Calculated properties

formula & system & theory & remark & distance between the Cu-O neighbours that the load stretches most (at the highest stress) [Å] & largest empty-sphere radius at the maximum stress, measured to nuclear centres [Å] & maximum transverse slip between neighbouring atoms at the ideal strength point [Å] \\
\hline
interstitial O at the Σ5 (310)[001] symmetric tilt grain boundary in fcc Cu & 0 K tensile test normal to the grain boundary with no lateral cell relaxation, one O atom for every 0.20 nm² of boundary, 40-site bicrystal model measuring 3.6 Å in its narrowest direction with a boundary every 12 Å, original gauge length for strain taken as the clean bicrystal's length & r2SCAN & a rearranged structure's, as it gave way in part first, so it may depend much on the loading steps & 3.60 & 2.7 & 1.0 \\